When a (010)-oriented surface of Sr-In-Sn compound SrInSn₄ (Immm) (7.0 Å thick) is calculated with hybrid DFT (HSE06), the electronic density of states near the Fermi level (within about 0.2 eV) is 0.342 states/eV per atom. When a (101)-oriented surface of La-Cu-Zn compound LaCu₂Zn₄ (I4/mmm) (8.0 Å thick) is calculated with DFT (r2SCAN), the electronic density of states near the Fermi level (within about 0.2 eV) is 0.546 states/eV per atom. When a (001)-oriented surface of Ca-In-Bi compound Ca₂In₂Bi₃ (C2/m) (10.5 Å thick) is calculated with r2SCAN+D3(BJ)+SOC, the electronic density of states near the Fermi level (within about 0.2 eV) is 0.466 states/eV per atom. When a (10-10)-oriented slab of lanthanum aluminum antimonide La₆AlSb₂ (thickness t ≈ 7 Å (ordered-cell indices), Lu substitution at the outermost La sites) is calculated with DFT-PBEsol (remark: doubtful), the electronic density of states near the Fermi level (within about 0.2 eV) is 1.662 states/eV per atom.